DFT results

According to harmonic transition-state theory on optB88-vdW//rev-vdW-DF2, the reaction Al(CH3)I2* → Al(CH3)I* + I* on Mo(111) (remark: the same calculation in rev-vdW-DF2 missed its lab check on barriers) has a log10 of the forward rate constant in s⁻¹ (200 °C) of 11.6, a log10 of the forward rate constant in s⁻¹ (300 °C) of 11.7, a log10 of the forward rate constant in s⁻¹ (400 °C) of 11.8, a log10 of the backward rate constant in s⁻¹ (300 °C, per site at unit coverages) of 6.8 and a log10 of the reaction probability per collision from the gas (300 °C) of 0.0.
According to RPBE//rev-vdW-DF2, the reaction H2* → 2 H* on Ir(111) precovered with 7.8 CH per nm² (1.03 nm² cell) (remark: a stray imaginary mode, so a lower structure may lie near; the saddle is mainly another motion than the bond's breaking; the clean surface's value is doubtful) has an energy of the transition state less that on the clean surface, both relative to the gas of 0.26 eV.
At the DFT (r2SCAN) level, a Si dangling bond (backed by three Si, a centre of the Pb family) near the interface of Si(001)/Si2N2O interface (0.8 Å into the Si from interface 1, total charge 0, reaction: Si• + H2 → Si-H + H) (remark: one path at one site in one model; the released atom ends up bonded, not free; an end point may not be fully relaxed; the path dips below its start; the same calculation in HSE06 missed its lab check) shows an energy of the initial state relative to the neutral dangling bond alone and H2 in the gas of 0.39 eV.
At the PBE0-D3(BJ)//ωB97X-D3(BJ) level, electron-impact ion-pair formation from gas-phase HCHO giving CH2⁺ and O⁻ (remark: not checked against measurements) shows a thermochemical threshold energy at 0 K of 16.60 eV.
According to r²SCAN ΔSCF on r²SCAN+rVV10 geometries, a Cl atom (bonded to Si and Co of the surface) of reacted MoCl5 (split into Cl3Mo (on Co and Si), Cl (on Co and Si) and Cl (on Si)) on bare CoSi2(111), ending in a Si-Co-Si trilayer (coverage 0.91 per nm²) (remark: not checked against measurements; other products may be lower) has a core-level Cl 2p3/2 binding-energy shift (relative to Cl bonded to H in gaseous HCl, after adding the adsorbate-free surface's work function) of -3.32 eV, an initial-state part of the Cl 2p3/2 shift (relative to Cl bonded to H in gaseous HCl, after adding the adsorbate-free surface's work function) of 0.88 eV and a final-state (screening) part of the Cl 2p3/2 shift (relative to Cl bonded to H in gaseous HCl, after adding the adsorbate-free surface's work function) of -4.20 eV.
At the hybrid DFT (HSE06) level, interstitial W in In4AsP3 in P-43m (an ordered alloy) (remark: a lower state may be missing; this method missed its lab check on levels) shows an emission width at 300 K (hole capture at charge +1) of 0.28 eV.
According to DFT (r2SCAN), a Ga atom (neighbours O at 1.85, 1.95, 2.05 and 2.07 Å; H at 1.55 Å; nearest metal Ga at 3.06 Å; 1.55 Å from the defect) at interstitial H (charge -1; as H on metal; nearest metals Ga at 1.5 Å, Zn at 2.6 Å, Ga at 3.0 Å, Ga at 3.0 Å and Ga at 3.1 Å) in amorphous 1:3:2 indium-gallium-zinc oxide (remark: not checked against measurements; a learned potential made the glass; usually not the lowest form at this charge; without the cell's charged background, about 0.2 eV higher per unit of positive charge; with the core hole its sign may differ) has an initial-state Ga 1s binding-energy shift (relative to its element's mean in the defect-free film) of -0.18 eV and an initial-state Ga 1s binding-energy shift (relative to the same atom without the defect) of -0.76 eV.
At the hybrid DFT (HSE06) level, the Ti_Hf-F_O associate in HfO2 in Pca2_1 (most stable configuration of each charge state) (remark: the supercell may bias an open shell's anisotropy; not checked against measurements) shows a slope of the formation energy with tensile biaxial strain in the (001) plane (charge -1, Fermi level at the valence band top) of -23 meV/% and a slope of the formation energy with tensile strain under uniaxial stress along [100] (charge -1, Fermi level at the valence band top) of 17 meV/%.